Simulation summary

When the (001) surface of SrPt2Ge2 (space group I4/mmm) is calculated with DFT-PBE, the surface energy σ is 0.8 J/m².
When the La4Cu2S3 (01-11) surface (space group #164) is calculated with DFT-PBE, the surface energy σ is 0.9 J/m².
When the BaSn2 (10-11) surface (space group #164) is calculated with DFT-PBE, the surface energy σ is 0.5 J/m².
When the (210) surface of Li2MoO4 (space group Fd-3m) is calculated with DFT (r2SCAN) (remark: perhaps lowered by a distortion), the surface energy σ is 0.6 J/m².
When the PbGeTe2 (10-14) surface (space group #160) is calculated with r²SCAN+rVV10, the surface energy σ is 0.3 J/m².
When the beta1-trinickel silicide (221) surface (without spin polarization) is calculated with DFT-PBE, the surface energy σ is 2.1 J/m².
We ran DFT-PBE on the CeZrOs4 (0001) surface (space group #164) and found that its surface energy σ is 1.9 J/m².
When the (01-12) surface of Li3LaBi2 (space group P-3m1) is calculated with r²SCAN+rVV10, the surface energy σ is 0.7 J/m².